Relaxed structures from a DFT study of Ti on Al's site near the interface of amorphous Al2O3 on amorphous InGa3Zn2O8

They can include metastable forms and reference structures, such as a clean host or a free molecule. Learned potentials proposed many of the starting structures, and made any amorphous part.

A periodic cell (Al103Ga60In20O316TiZn40, net moment 1 μB), relaxed in HSE06:
540
Lattice="11 11 0 -11 11 0 0 0 25.3497" pbc="T T T"
Ga -2.634 3.927 0.216
O -3.139 9.358 0.221
O 7.86 9.364 0.219
Ga -2.633 14.937 0.219
O 0.274 9.895 0.269
O 0.27 20.9 0.272
In 2.528 3.898 0.4
In 2.524 14.895 0.397
O -5.389 7.187 0.713
O 5.605 7.193 0.695
Zn -3.468 11.303 0.695
Zn 7.52 11.305 0.695
Zn -7.415 11.684 0.671
Zn 3.584 11.685 0.669
Ga -1.421 9.08 0.919
Ga -5.46 16.243 0.944
Ga 5.536 16.236 0.947
Ga -1.424 20.085 0.923
Ga 3.437 7.333 0.982
Ga 3.427 18.328 0.984
O -2.058 5.483 1.14
O 3.683 5.465 1.118
O -2.063 16.492 1.145
O 3.679 16.462 1.118
In -0.029 6.186 1.233
O 1.508 7.712 1.173
O -5.215 14.189 1.194
O 5.777 14.183 1.194
In -0.033 17.189 1.232
O 1.502 18.715 1.176
O -2.017 2.851 1.592
O -2.021 13.861 1.595
O 0.336 0.991 1.731
Zn -0.068 2.879 1.653
O -7.727 10.125 1.743
O 3.276 10.125 1.743
O 0.334 11.991 1.726
O -8.036 13.307 1.671
O 2.961 13.307 1.671
Zn -0.071 13.879 1.652
Zn -9.57 9.695 1.883
Zn 1.434 9.693 1.879
O -2.025 10.537 2.135
O 8.97 10.541 2.141
O -4.721 11.356 2.189
O 6.274 11.356 2.194
O 0.736 4.484 2.341
O -1.13 7.795 2.321
O 0.727 15.485 2.344
O -1.133 18.8 2.323
Ga -4.956 13.1 2.61
Ga 6.039 13.101 2.614
O -7.079 7.816 2.748
O 3.925 7.821 2.75
O -5.019 5.512 2.782
Zn -2.704 6.41 2.76
O -5.018 16.523 2.78
Zn -2.706 17.42 2.766
O -3.758 7.999 3.098
O 7.237 8.008 3.099
Ga -0.718 11.385 3.125
Ga 10.279 11.388 3.128
Zn -2.312 3.665 3.272
Ga -5.395 7.291 3.309
Ga 5.604 7.298 3.323
Zn -2.32 14.681 3.271
Ga -7.159 9.884 3.452
Ga 3.842 9.887 3.455
In -3.718 10.005 3.463
In 7.279 10.013 3.474
Ga -8.178 13.025 3.455
Ga 2.819 13.027 3.455
O 0.369 9.842 3.582
O 0.366 20.844 3.587
O 0.942 6.736 3.892
O 7.276 13.449 3.936
O -6.349 13.547 3.852
O -3.722 13.452 3.933
O 4.647 13.548 3.857
Zn -6.234 15.582 3.898
Zn 4.764 15.584 3.907
O 0.94 17.738 3.894
Ga -0.296 8.086 3.954
Ga -0.3 19.087 3.958
Ga 1.258 4.826 4.076
O -8.137 11.364 4.137
O 2.861 11.366 4.136
Ga 1.251 15.827 4.077
O -1.004 1.838 4.281
O -2.31 5.235 4.294
Zn 2.797 7.144 4.295
O -0.998 12.831 4.279
O -2.314 16.245 4.301
Zn 2.795 18.141 4.293
O -5.587 9.751 4.376
O 5.41 9.758 4.388
O 1.757 2.963 4.573
O 1.753 13.963 4.575
O 3.098 5.218 4.659
O 3.092 16.216 4.663
O -2.39 10.675 4.944
O -8.049 8.922 5.01
O 2.946 8.926 5.013
O 8.613 10.676 4.955
O -5.869 7.213 5.139
O 5.124 7.224 5.147
Zn -9.409 10.341 5.112
Zn 1.588 10.347 5.111
Ga -2.7 12.52 5.203
Ga 8.295 12.519 5.211
O -0.978 8.03 5.627
Ga -5.525 13.462 5.557
Ga 5.468 13.458 5.562
O -5.099 15.266 5.612
O 5.896 15.263 5.619
O -0.98 19.028 5.631
O 0.517 4.702 5.818
O 0.514 15.701 5.819
Zn -0.307 2.912 5.866
Zn -0.299 13.905 5.862
Ga -6.39 8.846 5.953
Ga 4.599 8.855 5.965
O -4.363 12.165 6.112
O 6.63 12.158 6.11
In -3.2 4.976 6.19
In -3.197 15.981 6.202
Zn 4.802 5.86 6.409
Zn 4.799 16.866 6.42
O -2.256 2.855 6.5
In 2.429 3.868 6.521
O -2.25 13.858 6.489
In 2.429 14.871 6.519
Zn -0.259 6.345 6.576
Zn -0.259 17.343 6.581
In -1.89 9.581 6.696
In 9.108 9.578 6.71
O 0.57 10.31 6.694
O -6.958 13.453 6.732
O 4.039 13.452 6.74
O 0.576 21.298 6.698
O -6.46 10.435 6.971
O 4.529 10.445 6.988
O -3.907 9.178 7.228
O 7.087 9.182 7.233
O 0.949 2.475 7.443
O -1.827 5.731 7.447
Ga -4.695 10.819 7.372
Ga 6.298 10.823 7.379
O 1.313 7.082 7.471
O 0.956 13.477 7.451
O -1.819 16.726 7.465
O 1.32 18.068 7.477
O -4.695 17.015 7.649
O 3.617 5.1 7.727
O -4.696 6.009 7.659
O 3.614 16.095 7.734
O -6.778 8.043 7.766
O 4.214 8.054 7.78
Ga 0.849 8.771 7.781
Zn -9.509 11.608 7.762
Zn 1.498 11.603 7.779
Ga 0.851 19.758 7.784
O -2.142 11.267 8.08
O 8.861 11.262 8.101
Ga -6.56 12.924 8.439
Ga 4.441 12.934 8.449
O -0.893 8.876 8.477
In -2.962 13.217 8.471
In 8.045 13.222 8.494
O -0.891 19.843 8.47
Ga -7.137 9.781 8.645
Zn 2.868 6.711 8.684
Ga 3.859 9.792 8.666
O -4.879 12.166 8.693
O 6.124 12.177 8.694
Zn 2.871 17.707 8.695
In -4.826 7.828 8.772
In 6.171 7.827 8.776
O -8.956 9.515 8.909
O 2.032 9.553 8.901
O -7.849 11.729 8.861
O 3.153 11.751 8.896
Ga -5.548 15.836 8.941
Ga 5.453 15.84 8.955
O -3.874 3.995 9.082
O -3.875 14.991 9.056
Ga 0.38 2.743 9.225
Zn -2.222 5.135 9.217
Ga 0.366 13.747 9.221
Zn -2.218 16.125 9.232
O -1.341 3.229 9.532
O -1.358 14.215 9.524
O -5.525 9.704 9.614
O 5.479 9.71 9.622
O -6.503 14.301 9.642
O 0.265 0.877 9.702
O 0.257 11.882 9.705
O 4.489 14.31 9.656
O 1.64 3.958 9.798
Ga -1.402 10.939 9.779
Ga 9.596 10.961 9.808
O 1.607 14.963 9.841
Ga -1.505 7.921 9.916
Ga -1.513 18.92 9.921
O -6.141 6.304 9.97
O 4.878 6.296 9.968
O -3.226 7.333 9.975
O -3.229 18.324 9.978
O -0.937 6.24 10.323
Zn -9.059 11.04 10.351
Zn 1.932 11.073 10.378
O -0.949 17.243 10.37
O 2.116 6.933 10.602
Zn -4.711 11.242 10.562
Zn 6.299 11.253 10.559
O -2.782 12.002 10.565
O 8.223 12.038 10.575
O 2.105 17.926 10.634
Ga 3.091 3.352 10.822
Ga 3.081 14.361 10.832
O -1.21 9.482 10.99
O -1.211 20.486 10.99
In 0.74 5.402 11.129
In 0.734 16.422 11.168
O -8.008 9.797 11.34
O 2.981 9.813 11.34
O -8.531 12.74 11.488
O 2.447 12.773 11.543
In -1.82 2.624 11.684
Zn -3.151 6.331 11.74
In -1.865 13.579 11.67
Zn -3.15 17.309 11.747
Ga 4.457 6.355 11.766
Ga 4.444 17.37 11.773
Ga 2.205 8.281 11.883
Ga 2.205 19.286 11.911
O 0.076 3.494 11.988
O 3.589 4.655 12.044
O -0.033 14.544 11.988
O 3.556 15.675 12.048
O -5.665 12.01 12.082
O 5.334 12.013 12.07
O -2.763 4.477 12.17
O -2.793 15.445 12.159
O -4.917 6.911 12.42
O 6.09 6.901 12.427
Zn 3.698 11.141 12.543
Zn -7.322 11.157 12.532
O -0.691 1.083 12.809
Ga 1.089 1.562 12.767
Ga -1.138 9.109 12.845
O -0.682 12.094 12.848
Ga 1.1 12.553 12.843
Ga -1.137 20.104 12.845
O 3.511 7.471 12.963
O -2.492 7.848 12.967
O 0.654 8.383 12.999
O 3.496 18.463 12.99
O -2.491 18.848 12.963
O 0.631 19.32 12.997
O 0.632 5.727 13.181
O 0.617 16.642 13.284
Ga -4.796 12.844 13.43
Ga 6.203 12.852 13.413
Ga 6.755 8.24 13.549
O -9.036 11.06 13.502
O 2.006 11.087 13.542
Ga -4.25 8.231 13.566
O -2.955 13.098 13.624
O 8.043 13.122 13.616
O -4.995 14.652 13.709
O 5.983 14.661 13.662
Al 0.061 15.05 13.703
Al -3.231 4.125 13.837
O -4.412 10.026 13.808
O 6.579 10.034 13.794
Zn -6.877 15.114 13.786
Al -3.168 15.081 13.846
Zn 4.113 15.146 13.784
Ti 0.138 4.04 13.93
O 1.557 2.773 14.027
O 1.304 13.864 14.081
Al 0.733 7.081 14.244
Al 0.704 18.051 14.277
O -1.281 10.018 14.439
O 9.722 10.033 14.429
Ga -1.537 11.941 14.597
Ga 9.441 11.949 14.55
O -1.447 15.02 14.608
O -1.595 4.129 14.71
O -3.55 5.646 14.796
Al -7.257 7.502 14.837
Al 3.77 7.505 14.802
O -3.477 16.605 14.803
O 4.237 5.71 15.018
O 4.209 16.709 15.033
O -5.229 7.627 15.115
O 5.795 7.617 15.101
O -7.612 9.307 15.094
O 3.407 9.3 15.094
Al -8.97 10.484 15.138
O -5.448 12.354 15.144
O 5.534 12.362 15.121
O 2.122 6.804 15.24
Al 2.043 10.472 15.169
O -0.641 7.261 15.306
Al -4.491 10.834 15.34
Al 6.495 10.842 15.327
O 2.094 17.786 15.267
O -0.658 18.291 15.333
O 3.315 14.431 15.514
O 3.37 3.442 15.566
Al -5.092 16.797 15.635
Al -5.134 5.813 15.664
Al -2.197 6.449 15.704
O -0.444 1.993 15.763
Al 1.591 2.536 15.83
Al -2.216 17.505 15.757
O 0.934 4.297 15.914
Al 2.604 5.156 15.877
Al -1.02 8.973 15.927
O -2.9 11.369 15.927
O 8.086 11.388 15.913
O -0.429 12.905 15.899
Al 1.48 13.517 15.855
Al 2.566 16.131 15.894
Al -1.017 20.007 15.935
O 0.705 9.645 16.04
O 0.705 20.672 16.04
O -2.692 8.177 16.096
O -8.663 11.95 16.062
O 2.321 11.965 16.053
O 0.878 15.282 16.117
O -2.698 19.236 16.1
Al -6.132 13.699 16.195
Al 4.816 13.694 16.175
Al -1.233 3.537 16.437
Al -1.108 14.574 16.402
O -5.219 9.8 16.538
O 5.774 9.804 16.526
O -5.12 15.138 16.501
O 5.846 15.126 16.484
Al -6.89 9.362 16.731
Al 4.111 9.351 16.741
Al -4.361 8.21 16.752
Al 6.634 8.223 16.753
O -1.939 16.185 16.939
O -1.995 5.188 16.979
O 4.112 7.642 17.022
O -6.914 7.65 17.001
O -2.826 13.874 16.961
O 8.119 13.867 17.02
O -4.301 6.373 17.217
O -4.231 17.386 17.174
Al -3.662 4.435 17.401
Al -3.596 15.422 17.37
Al -2.934 12.215 17.488
Al 8.036 12.193 17.496
O 2.67 5.323 17.623
O 2.941 10.195 17.625
O 2.706 16.316 17.632
O -8.037 10.197 17.653
O -6.592 12.942 17.679
O 4.398 12.935 17.669
O 1.641 2.57 17.78
Al 1.191 9.62 17.776
O 1.634 13.535 17.812
Al 1.21 20.63 17.771
Al -8.218 12.022 17.927
Al 2.765 12.021 17.924
O -0.724 9.111 18.118
O -0.715 20.128 18.111
O -0.592 3.466 18.19
Al 2.947 6.99 18.164
O 1.483 7.958 18.241
O -0.599 14.468 18.227
Al 1.259 15.348 18.247
Al 2.946 17.988 18.162
O 1.487 18.967 18.235
Al 1.276 4.355 18.312
O -4.362 11.622 18.341
O 6.622 11.598 18.35
O -4.059 8.543 18.476
O 6.93 8.537 18.482
O -1.538 11.82 18.495
O 9.476 11.825 18.46
Al 0.036 1.816 18.556
O 0.192 5.736 18.567
O -10.002 11.223 18.588
O 0.98 11.2 18.601
Al 0.023 12.809 18.561
O 0.211 16.747 18.582
Al -3.654 17.836 18.941
Al -1.459 5.077 18.962
Al -3.668 6.844 18.957
Al -0.165 7.439 18.961
Al -1.433 16.069 18.961
Al -0.155 18.446 18.956
O -3.419 4.79 19.115
O -1.923 6.873 19.114
O -3.396 15.792 19.088
O -1.911 17.875 19.086
Al 5.224 12.541 19.22
Al -5.762 12.554 19.224
Al -1.443 10.251 19.349
Al 9.567 10.263 19.339
Al 6.468 10.049 19.423
Al -4.524 10.068 19.395
O 4.797 9.357 19.636
O -6.179 9.362 19.655
O -7.504 11.937 19.678
O 3.493 11.921 19.669
O 3.555 6.806 19.787
O 3.552 17.82 19.789
O 1.954 15.261 20.041
O 1.962 4.266 20.059
O 6.053 6.442 20.096
O -4.953 6.45 20.117
O -4.938 13.915 20.137
O 6.045 13.907 20.135
O -2.938 10.084 20.229
O 8.076 10.106 20.22
O 0.577 1.906 20.26
O 0.562 12.888 20.273
Al 1.073 11.144 20.487
Al -9.908 11.156 20.481
Al -4.761 15.703 20.526
Al 6.222 15.702 20.536
Al -6.004 7.843 20.648
Al 4.998 7.839 20.626
O -8.803 9.745 20.593
O 2.187 9.735 20.596
O -5.182 11.47 20.631
O 5.81 11.459 20.637
O -1.123 4.697 20.678
O 0.285 7.482 20.677
Al -7.127 10.469 20.681
Al 3.861 10.459 20.68
O -1.127 15.713 20.683
O 0.28 18.503 20.676
Al 3.032 5.498 20.819
O -0.47 10.315 20.782
Al 3.019 16.492 20.797
O -0.457 21.338 20.771
Al 1.406 3.05 21.241
Al 1.396 14.054 21.223
O 4.455 4.596 21.384
O 4.445 15.598 21.383
Al 0.141 5.821 21.539
Al 1.819 8.146 21.534
Al -4.331 12.824 21.486
Al 6.66 12.819 21.482
Al 0.139 16.832 21.529
Al 1.821 19.15 21.53
O -4.661 8.606 21.613
O 6.353 8.63 21.551
O 1.9 6.253 21.933
O -7.319 8.219 21.891
O 3.688 8.215 21.879
Al -3.297 9.579 21.892
Al 7.714 9.594 21.881
O 1.895 17.255 21.919
O -3.735 4.878 22.039
O -2.658 13.352 21.979
O 8.335 13.353 21.972
O -3.725 15.882 22.032
Al -2.049 4.22 22.143
Al -2.039 15.222 22.146
O 2.763 13.449 22.242
O -9.896 11.404 22.274
O 1.095 11.383 22.283
O -8.225 13.453 22.25
O 0.516 3.996 22.394
O 0.508 14.993 22.389
O -6.992 10.941 22.482
O 3.998 10.938 22.481
Al -0.285 10.169 22.595
Al 4.211 14.382 22.65
Al -0.278 21.183 22.587
O -1.815 9.055 22.722
Al -6.777 14.387 22.656
O -1.808 20.066 22.712
O -1.132 6.031 22.766
O 7.201 11.109 22.848
O 5.702 13.449 22.843
O -5.288 13.455 22.846
O -1.121 17.042 22.768
O -3.801 11.104 22.852
O 0.899 8.814 23.036
Al -8.427 11.828 23.041
Al 2.563 11.827 23.037
O 0.903 19.83 23.035
Al -4.353 5.773 23.444
O -5.919 6.405 23.429
O 5.09 6.409 23.407
Al -4.345 16.775 23.438
Al -1.673 7.471 23.544
Al -6.71 7.924 23.487
Al 4.291 7.922 23.479
Al -5.532 10.812 23.518
Al 5.465 10.819 23.508
Al -2.473 12.363 23.464
Al 8.529 12.372 23.461
Al -1.667 18.483 23.538
O -1.677 3.767 23.935
O -0.974 11.477 23.873
O 10.03 11.485 23.865
O -1.676 14.781 23.94
O -3.343 7.112 24.032
O -3.341 18.123 24.019
Al 0.087 3.972 24.063
O -5.54 9.154 24.146
O 5.47 9.153 24.118
Al 0.09 14.976 24.06
O -6.891 14.485 24.414
O 4.102 14.479 24.409
O 2.964 8.03 24.635
O 2.959 19.029 24.639
O -8.849 11.558 24.692
O 2.151 11.562 24.692
O -4.309 4.587 24.828
Al 1.127 8.387 24.777
Al -5.234 13.592 24.766
Al 5.761 13.592 24.763
O -4.305 15.597 24.827
Al 1.124 19.395 24.777
O -5.828 11.865 24.901
O 5.175 11.86 24.901
O -3.417 12.911 24.865
O 7.58 12.913 24.864
O 0.967 5.152 25.011
O -0.661 7.702 24.986
Al 6.651 8.197 25.044
O 0.967 16.154 25.012
O -0.663 18.71 24.985
O 0.563 2.598 25.064
Al -4.351 8.191 25.055
O 0.56 13.6 25.062
Al 0.439 0.756 25.215
Al 0.439 11.755 25.212
